First-principles data

Compound; Symmetry; Case; Functional; Electron affinity χ [eV]
Cu2In2Se3S; C2; (110) surface, ending in Se over In, from the bulk band edges; hybrid DFT (HSE06); 4.77
TiFeRhAl (100); F-43m, no. 216; FeRh termination above TiAl, from the bulk band edges; DFT (r2SCAN); 3.60
Ga3O3(PO4); R3m, no. 160; (11-20) surface plane, GaO termination above O, from the bulk band edges; DFT (r2SCAN); 4.26
InCrO4 (001); Cmcm, no. 63; half a layer of In termination above O, from the bulk band edges; hybrid DFT (HSE06); 4.76
Ca2Cu3O5 (100); Cmmm, no. 65; Ca2Cu3O5 termination above Ca2Cu3O5, from the bulk band edges; DFT (r2SCAN); 4.05
Mg3NF3 (210); Pm-3m, no. 221; half a layer of MgF2 termination above Mg2NF, from the bulk band edges; hybrid DFT (HSE06); 1.04
farringtonite Mg3(PO4)2 (001); -; half a layer of Mg termination above O, from the bulk band edges; hybrid DFT (HSE06); 0.66
Ag2MgSiS4 (112); I-4, no. 82; S termination above 2 S, from the bulk band edges; hybrid DFT (HSE06); 4.09